First-principles data

HSE06 run on Ti3InN [Pm-3m], Y(In) defect, substitution level 1/8 finished: calculated energy separation between the highest filled and lowest empty states = 0.000 eV
HSE06 run on MgCu2SiS2Se2 [Fmm2], Ga(Si) defect, substitution level 1/4 finished: calculated energy separation between the highest filled and lowest empty states = 0.000 eV
TM run on In7NP6 [Cm], As(P) defect (site 3 of 3), substitution level 1/12 finished: calculated energy separation between the highest filled and lowest empty states = 0.000 eV
r²SCAN run on Hf2TiPd4As4 [Pm], Si(As) defect (next to 2 Hf, 4 Pd and 1 Ti), substitution level 1/16 finished: calculated energy separation between the highest filled and lowest empty states = 0.000 eV
r²SCAN run on Nb2Ga3Al3 [P-4m2] finished: calculated energy separation between the highest filled and lowest empty states = 0.000 eV
optB88-vdW run on In4GaAs5 [Cm] finished: calculated energy separation between the highest filled and lowest empty states = 0.000 eV
LDA run on In3GaTe2Se2 [P3m1], V(Se)^{0} defect (site 1 of 4), supercell size: 48 atoms finished: calculated energy separation between the highest filled and lowest empty states = 0.039 eV
HSE06 run on Pb2Sn2SeTe3 [R-3m], neutral Se vacancy, 32-atom cell finished: calculated energy separation between the highest filled and lowest empty states = 0.044 eV
HISS run on Li7TaO6 [R3], Co(Li) defect (site 1 of 3), substitution level 1/14 finished: calculated energy separation between the highest filled and lowest empty states = 3.438 eV, total spin magnetic moment of the cell = 2 μ_B, largest local spin magnetic moment μ_spin = 1.909 μ_B
r²SCAN run on In2AsBi [I-42d], Ga(In) defect, substitution level 1/16 finished: calculated energy separation between the highest filled and lowest empty states = 0.021 eV
HSE12 run on SnZnS2, In(Zn) defect in a sheet, substitution level 1/8 finished: calculated energy separation between the highest filled and lowest empty states = 1.051 eV, total spin magnetic moment of the cell = 1 μ_B, largest local spin magnetic moment μ_spin = 0.147 μ_B
LDA run on PbSnS2 [P3m1] finished: calculated energy separation between the highest filled and lowest empty states = 0.049 eV
r²SCAN run on BaPdCl4 [Pbcn] finished: calculated energy separation between the highest filled and lowest empty states = 1.545 eV
PBEsol run on CrZnSF5 [P1], Hg(Zn) defect (4-fold site), substitution level 1/4 finished: calculated energy separation between the highest filled and lowest empty states = 0.000 eV
optB88-vdW run on InGa5AsSb5 [P2], V(Ga)^{0} defect (site 2 of 3), supercell size: 24 atoms finished: calculated energy separation between the highest filled and lowest empty states = 0.000 eV
HSE06 run on In4GaAlP6 [P3m1], neutral P vacancy (site 4 of 6), 48-atom cell finished: calculated energy separation between the highest filled and lowest empty states = 0.000 eV